{"formula": "P on Si's site near the interface of nitrided SiO2 on the polar faces of 4H-SiC", "case": "3.3 Å inside 4H-SiC at interface 1 with nitrided SiO2 (Si face, (0001))", "xc": "HSE06", "remark": "one site in one model; one charge is only metastable; this method missed its lab check", "(+1/0) charge transition level above the VBM of 4H-SiC [eV]": 3.17}